Pt2B (No. 58) was studied in r2SCAN meta-GGA, where its formation energy from the elements equals -0.28 eV per atom. Sr4Al2Ge2S3 (No. 164) was studied in r2SCAN+rVV10, where its formation energy from the elements equals -1.58 eV per atom. Ni6Cd3Sn2 (No. 12) was studied in r2SCAN meta-GGA, where its formation energy from the elements equals -0.05 eV per atom. Within HSE06 hybrid DFT, SrLaZnNbO6 (No. 4) is found to have a formation energy from the elements of -2.86 eV per atom. GdHg16Be3PSe19 (No. 1) was studied in HSEsol, where its formation energy from the elements equals -0.45 eV per atom. Ba3SrZrW3O6N6 (No. 9) was studied in r2SCAN+rVV10, where its formation energy from the elements equals -2.08 eV per atom. Sc2HfPb2N2 (No. 164) was studied in r2SCANh, where its formation energy from the elements equals -1.25 eV per atom. Within r2SCAN meta-GGA, ordered BeSn0.5Si0.5As2 (No. 7) is found to have a formation energy from the elements of -0.25 eV per atom. Within r2SCAN meta-GGA, orthorhombic Mn2B (No. 70) is found to have a formation energy from the elements of -0.28 eV per atom. Experimentally, Mn2B (tetragonal, I4/mcm) has a formation enthalpy of -91.6 kJ/mol (298 K). La6ThUO8Te5 (No. 107) was studied in r2SCAN meta-GGA, where its formation energy from the elements equals -3.11 eV per atom. Ni5Si3 (No. 55) was studied in r2SCAN meta-GGA, where its formation energy from the elements equals -0.46 eV per atom. Within r2SCAN meta-GGA, Mo3NiSi4 (No. 146) is found to have a formation energy from the elements of -0.32 eV per atom. Within r2SCAN meta-GGA, Ba11Au12Bi12 (No. 182) is found to have a formation energy from the elements of -0.85 eV per atom. NiMnO2 (No. 166) was studied in r2SCAN+U, where its formation energy from the elements equals -1.60 eV per atom. Ta2VCdP2S2 (R-3m) was studied in r2SCAN meta-GGA, where its formation energy from the elements equals -0.94 eV per atom. Within r2SCAN meta-GGA, SnTa2TeO10 (No. 1) is found to have a formation energy from the elements of -2.19 eV per atom. Within r2SCAN+rVV10, CuUO3Cl (No. 74) is found to have a formation energy from the elements of -2.30 eV per atom. Co2MoAl (No. 225) was studied in r2SCAN meta-GGA, where its formation energy from the elements equals -0.23 eV per atom. Within r2SCAN meta-GGA, Ti2GaN MAX phase is found to have a formation energy from the elements of -1.33 eV per atom. Within r2SCAN meta-GGA, Zn3Ga2N4 (No. 186) is found to have a formation energy from the elements of -0.26 eV per atom. Within r2SCAN+rVV10, KBa4Sr3Bi3Te3 (No. 146) is found to have a formation energy from the elements of -1.49 eV per atom. GeC11F24 (No. 1) (NSP calculation) was studied in rev-vdW-DF2, where its formation energy from the elements equals -1.22 eV per atom. WMo2S14 (No. 5) was studied in HSE06+D3, where its formation energy from the elements equals -0.46 eV per atom. Within r2SCAN meta-GGA, PbMgTeO6 (No. 102) is found to have a formation energy from the elements of -1.52 eV per atom. Within r2SCAN+rVV10, Rb4Sc3O6 (P-3m1) is found to have a formation energy from the elements of -2.68 eV per atom. Within r2SCAN meta-GGA, Mn4Fe3CuAs4 (No. 6) is found to have a formation energy from the elements of -0.22 eV per atom. Within r2SCAN0, PbMoO4 (No. 141) is found to have a formation energy from the elements of -1.85 eV per atom. As measured, PbMoO4 (wulfenite, I41/a) has a formation enthalpy of -1051.9 kJ/mol, or -1.817 eV/atom (298.15 K). Within r2SCAN meta-GGA, KSc2TiO4 (No. 166) (NSP calculation) is found to have a formation energy from the elements of -2.91 eV per atom. Within r2SCANh, Ag16Cd7PdGe8S32 (No. 1) is found to have a formation energy from the elements of -0.45 eV per atom. Within r2SCAN meta-GGA, Sr6Ti5IrV11MoO48 (No. 1) is found to have a formation energy from the elements of -2.85 eV per atom. cubic SrSnO3 (No. 221) was studied in r2SCAN meta-GGA, where its formation energy from the elements equals -2.45 eV per atom. Within r2SCAN meta-GGA, LaCd11 (No. 141) is found to have a formation energy from the elements of -0.18 eV per atom.